Calculated properties

DFT (r2SCAN) run on magnesium at the Σ19 (331)[1-10] symmetric tilt grain boundary in face-centered cubic copper, one solute per 1.11 nm² of GB, occupying the Cu site that is most compressed (remark: this method missed its lab check) finished: segregation energy ΔE_seg from a bulk Cu substitutional site (negative if bound) = 0.18 eV